First-principles data

| formula | symmetry | system | method | remark | result |
|---|---|---|---|---|---|
| Lu<sub>2</sub>InGaN<sub>4</sub> | Amm2, No. 38 | - | PET-MAD-S 1.6+D3(BJ) (machine-learned potential) | - | bulk modulus B<sub>0</sub> 141 GPa |
| Co<sub>2</sub>Si | Fm-3m, No. 225 | same cell size and shape as Ir<sub>2</sub>Si | TM | - | mean density of states in a window of roughly ±0.2 eV centred on E<sub>F</sub> 1.609 states/eV per atom; mean Fermi velocity ⟨v<sub>F</sub>⟩ 2.296 10⁵ m/s; DOS spin polarization near E<sub>F</sub> -74.30 %; largest atomic spin magnetic moment 0.700 μ_B |
| WRuCo<sub>2</sub> | I-4m2, No. 119 | - | HSE12s | doubtful | V/N 13.5 Å³/atom |
| Bi<sub>4</sub>Sb<sub>2</sub>S<sub>3</sub> | P-3m1, No. 164 | - | HSE06+D3(BJ) | - | V/N 26.9 Å³/atom |